Simulation summary

At the the study of adsorption in HSE06 (starting from r2SCAN's structures) level, scheelite ZrGeO4(001) shows a HSE06 adsorption energy of OH of 2.11 eV. According to r2SCAN, the (01-12) surface of Cu8GaAl7O16 [R-3m] has a γ_surf of 1.05 J/m^2. At the r2SCAN level, the (010) surface of ScHf4N5 [Immm] shows an electron work function of 1.99 eV. According to r2SCAN, VCu2 [P4/nmm] has a ρλ figure of merit of 10.1 10⁻¹⁶ Ω m², a ρ × λ (best axis) of 8.1 10⁻¹⁶ Ω m², a product of bulk resistivity and mean free path along the least favourable axis of 19.8 10⁻¹⁶ Ω m² and a current spin polarization P (majority minus minority) of 0.00 %. At the RPBE level, the (0001) surface of Sm2Mg2Zn15 [R-3m] (remark: relaxed again to a volume 8% larger than its try's) shows a nitrogen adsorption energy calculated with the RPBE functional of -0.55 eV. According to r2SCAN, Sm2Rh3Ge(10-14) [R-3m] has a γ_surf of 1.54 J/m^2. According to r2SCAN, WC-type HfS (face: (0 0 1), rich: S) has a minimum surface energy among (001) terminations at the S-rich end of the chemical potential range of 0.87 J/m^2 and a (001) work function (most stable termination, S-rich limit) of 5.71 eV. At the r2SCAN+U level, a neutral missing O atom (V_O) in Sr4Ti5Si4O22 [C2/m] (oxygen chemical potential at its upper limit) shows a formation energy of 5.03 eV. At the r2SCAN level, CaInO2Cl [C2/m] shows a clamped-ion permittivity ε∞ computed with the r2SCAN functional of 3.33. According to r2SCAN for the defects, against the other code's G0W0 band edges, wurtzite MgTe [P63mc] has a p-type pinning energy E_pin(p) − E_VBM(G₀W₀) of 0.92 eV and an n-type doping limit below the G0W0 CBM of -0.07 eV. According to r2SCAN, AgAuTeS3 [P21/c] has a ρ of 5.68 g cm⁻³, an energy above the convex hull of competing phases of 60 meV atom⁻¹ and a cohesive energy of 2.92 eV per atom. At the HSE06 level, Ba2MgZr3O9 [P4/mmm] shows a computed smallest direct gap of 4.32 eV.